Task: estimate the r²SCAN+rVV10 result for Al$_{2}$Ga$_{3}$InSb$_{6}$ in Pmm2, no. 25 (remark: doubtful: it includes the strain energy of another functional's geometry).
Answer: formation enthalpy -0.20 eV per atom

Q: What does PBEsol give for NiZrSi$_{2}$ in P4/nmm, no. 129?
A: The lowest optical phonon frequency at Γ (imaginary shown as negative) is 148.1 cm-1, the phonon-limited in-plane resistivity ρ$_{ab}$ at 300 K is 19.91 μΩ·cm, the c-axis resistivity due to electron-phonon scattering at 300 K is 35.48 μΩ·cm, the EPC constant λ is 0.275 and the electron MFP at 300 K is 6.774 nm.

Q: What does SCAN+rVV10 give for Ag$_{4}$PdCa in F-43m, no. 216 (biaxial ε$_{∥}$ = +1%, (111) plane)?
A: The density of states within about 0.2 eV of the Fermi energy is 0.257 states/eV per atom, the E$_{strain}$ is 1.531 meV atom⁻¹ and the mean in-plane stress (negative in compression) is 1.374 GPa.

Task: estimate the r²SCAN+D3(BJ) result for Sn$_{2}$ZrS$_{4}$Se$_{2}$ in P3m1, no. 156 (ε_[11-20] = +3%, uniaxial).
Answer: unit-cell edge length a 3.719 Å, c-axis lattice parameter 17.87 Å, theoretical density 4.686 g/cm³, average nearest-neighbour interatomic distance 2.584 Å, shortest Se–neighbor distance in the first coordination shell 2.662 Å and maximum first-shell Se–neighbour separation r$_{max}$ 2.711 Å

Q: What does PBEsol+DMFT give for MoTi$_{2}$Nb$_{3}$ in Amm2, no. 38 (constrained to the Nb$_{3}$W$_{2}$Mo lattice)?
A: The largest screened d-shell local moment in the paramagnetic phase is 0.239 μ_B, the maximum equal-time d-shell moment is 1.758 μ_B and the quasiparticle mass renormalisation is 1.159.

Task: estimate the PBEsol+SOC result for CuLaOS in P4/nmm, no. 129.
Answer: calculated smallest direct gap 1.561 eV
Measurements on it find a band gap of 3.1 eV (298 K).

Task: estimate the PBEsol result for Ga$_{4}$Ba$_{2}$SeS$_{3}$Te$_{4}$ in Pm, no. 6.
Answer: polycrystalline longitudinal sound velocity 3.205 km/s, polycrystalline transverse sound velocity 1.814 km/s and Debye temperature Θ$_{D}$ from the average sound velocity 192.3 K

Task: estimate the SCAN+rVV10 result for SnRh$_{5}$ in Cmmm, no. 65.
Answer: density of states within about 0.2 eV of the Fermi energy 1.139 states/eV per atom

Q: What does r2SCAN give for PbGeSi in C2/m, no. 12 (remark: without LO-TO splitting)?
A: The highest Γ-point phonon frequency is 411 cm-1.

Task: estimate the DD-PBE0 result for HgI2 in Cmc21 (at 0.5 GPa).
Answer: calculated E$_{g}$ 3.41 eV
Experiment gives HgI2 (β, Cmc21) at ambient pressure a band gap of 2.39 eV.

Q: What does OFR2 give for Zn$_{2}$CuBa in R3m, no. 160?
A: The calculated E$_{g}$ is 0.00 eV.

Q: What does PBEsol give for AlGa$_{3}$As$_{4}$ in P3m1, no. 156?
A: The theoretical density is 4.899 g/cm³, the average nearest-neighbour interatomic distance is 2.449 Å, the unit-cell edge length a is 3.992 Å, the c-axis lattice parameter is 13.16 Å and the mean Ga-site bond distance (CN = 4) is 2.452 Å.

Q: What does r2SCAN give for MoYN$_{3}$ in Ama2, no. 40 (biaxial ε$_{∥}$ = -0.75%, (010) plane)?
A: The calculated E$_{g}$ is 1.26 eV.

Q: What does r2SCAN give for IrCo$_{3}$Nb$_{4}$ in I4/mmm, no. 139 (ε_[110] = -3%, uniaxial)?
A: The lowest optical phonon frequency at Γ (imaginary shown as negative) is 50.32 cm-1.

Q: What does PET-OMat-S (machine-learned potential) give for CdZn$_{3}$La$_{2}$ in P-6m2, no. 187?
A: The formation enthalpy is -0.35 eV per atom.

Task: estimate the PET-OMat-S (machine-learned potential) result for NbCa$_{3}$N$_{3}$ in Cmcm, no. 63.
Answer: lowest optical phonon frequency at Γ (imaginary shown as negative) 41.54 cm-1, mean phonon thermal conductivity κ$_{ph}$ at a temperature of 300 K 5.921 W/m-K and mean phonon thermal conductivity κ$_{ph}$ at 300 K, excluding phonon-isotope scattering 5.958 W/m-K